Simulation summary

Compound & Space group & Functional & High-frequency dielectric constant \\
\hline
Na1 O8 S2 Sc1 & #146 & r²SCAN & 2.34 \\
Br1 Se1 Y1 & #59 & r²SCAN & 4.65 \\